## Ba₂Ag₅Zn₅ in Pmmm, #47
DFT (r2SCAN) results
unscreened plasma energy of free electrons: 5.15 eV
least unscreened plasma energy over polarisations: 3.94 eV
lowest plasmon: 8.38 eV
plasmonic quality −ε1/ε2 at 633 nm: 0.94
sunlight absorbed by an opaque piece: 26 %
daylight through a 10 nm film: 33 %